DFT results

| Formula | Symmetry | System | Theory | Result |
|---|---|---|---|---|
| LiErP4O12 | C2/c, no. 15 | - | r²SCAN | maximum polar-mode LO frequency ωLO 1340 cm⁻¹ |
| Nb5Ge3 | I4/mcm | at 300 K | r²SCAN | cubic-to-harmonic force ratio in percent at classical thermal displacements 12; percent 4-phonon contribution to τ⁻¹ of heat-carrying phonons 4; coherence contribution to lattice thermal conductivity in percent 2 |
| tetragonal In2S3 | - | free carriers (electrons) | HSE06+SOC | 300 K Seebeck coefficient when doped to 1e+18 carriers per cubic centimeter -280 uV/K; 300 K Seebeck coefficient when doped to 1e+19 carriers per cubic centimeter -111 uV/K; 300 K Seebeck coefficient when doped to 1e+20 carriers per cubic centimeter -29 uV/K |
| Cs3NiF7 | P4/mbm, no. 127 | - | r2SCAN+U | per-axis rms displacement of Cs atoms from equilibrium at 0 K 0.049 Å; per-axis rms displacement of Ni atoms from equilibrium at 0 K 0.043 Å; per-axis rms displacement of F atoms from equilibrium at 0 K 0.073 Å |